Computed values

Q: What does SCAN give for SrAs2Se3S (#1) (P1 site ordering, fraction of unlike pairs = 59%) (remark: doubtful: it includes the strain energy of another functional's geometry)?
A: The E_rel (reference: P1 ordering, 54% unlike pairs) is 20.41 meV per atom.